DFT-r2SCAN predicts that B$_{24}$Fe$_{11}$Mn (space group Pm) has a modulus of rigidity of 249 GPa and an elastic modulus of 595 GPa.
r2SCAN+U gives CuO$_{4}$W (space group C2/c) a modulus of rigidity of 7 GPa and an elastic modulus of 13 GPa.